Simulation summary

## Y2NS in R-3m, no. 166
r2SCAN results
ε2^inter(3 eV): 1.2
ε2^inter(5 eV): 5.1

## ErZnSn2 in P4/nmm
r2SCAN results
ε2^inter(3 eV): 20
ε2^inter(5 eV): 7.1

## LaPt4CuGa2 in R-3m
r2SCAN results
ε2^inter(0.5 eV): 67
ε2^inter(0.75 eV): 48
ε2^inter(1 eV): 38
ε2^inter(1.25 eV): 31
ε2^inter(1.5 eV): 27
ε2^inter(2 eV): 18

## Ca2AuGe in P4/mmm, no. 123
r2SCAN results
ε2^inter(3 eV): 6.2
ε2^inter(5 eV): 4.5

## Y2Ni2Al in Cmmm, no. 65
r2SCAN results
ε2^inter(3 eV): 11
ε2^inter(5 eV): 5.5

## V5Al2C3 in R-3m
r2SCAN results
ε2^inter(3 eV): 18
ε2^inter(5 eV): 14

## Y8PSe3S4 in R-3m, no. 166
r2SCAN results
ε2^inter(0.5 eV): 68
ε2^inter(0.75 eV): 41
ε2^inter(1 eV): 21
ε2^inter(1.25 eV): 9.4
ε2^inter(1.5 eV): 6.0
ε2^inter(2 eV): 3.5

## RhZn3 in I4/mmm, no. 139
r2SCAN results
ε2^inter(0.5 eV): 58
ε2^inter(0.75 eV): 32
ε2^inter(1 eV): 34
ε2^inter(1.25 eV): 21
ε2^inter(1.5 eV): 17
ε2^inter(2 eV): 14